Computed values

We ran TM on ordered Hf0.6Zr0.4N (space group Cm) and found that its mean density of states in a window of roughly ±0.4 eV centred on EF is 0.343 states/eV per atom. We ran r2SCAN meta-GGA on neutral antisite zirconium on the cobalt sublattice in AuCo2Zr3 (space group P4/mmm) (24-site supercell) and found that its mean density of states in a window of roughly ±0.4 eV centred on EF is 0.798 states/eV per atom, its electron spin polarization in an energy window around EF is 15.61 %, its cell spin magnetic moment is 8.051 Bohr magnetons and its max. atomic spin moment ms is 1.363 Bohr magnetons. When a neutral O interstitial in Hf4GaSnN2 (space group P-6m2) (32-atom cell) is calculated with HSE06 hybrid DFT, the mean density of states in a window of roughly ±0.4 eV centred on EF is 0.277 states/eV per atom. We ran r2SCAN meta-GGA on P substituting for C (site 5 of 5) in Si6C5Ge (space group Pm) (10% P) and found that its mean density of states in a window of roughly ±0.4 eV centred on EF is 0.113 states/eV per atom.